PBEsol gives indium incorporated on the lead sublattice (InPb) (site 4 of 4) in MgPb4S2Se3 (Cm) (1 in 12) a substitution energy of 0.54 eV.
optB88-vdW predicts that tin incorporated on the aluminum sublattice (SnAl) in ZrRuAl (P31m) (1 in 9) (remark: doubtful: it includes the strain energy of another functional's geometry) has a substitution energy of 0.86 eV.